hydroxylated monoclinic HfO2(-111), with 2.3 terminal OH and 2.3 bridging OH per nm², surface Hf atom (bonded to 6 O, and to Cl of the adsorbate; 1.9 Å below the adsorbate-free surface's top heavy atom; one of 2 alike) beside intact adsorbed TiCl4, coverage 0.76 per nm² by HSE06 ΔSCF on r2SCAN+rVV10 geometries (remark: its lab check passed, but had no case like this; a bond of the surface opens; less sure for a transition metal in a compound) -> Hf 4f7/2 BE shift from the substrate signal 0.03 eV